1. N-terminated rock-salt TaN(111) / Si-terminated fluorite CoSi2(111) junction, listed from the bottom up, matched at 13:9 surface cells, strained by up to 0.3%, each crystal's close-packed rows turned from the last one's by 14°: r²SCAN (remark: an idealized interface; a layer is distorted or partly rebuilt) net Bader charge per area of the lower TaN 1.7 e/nm², net Bader charge per area of the upper CoSi2 -1.7 e/nm²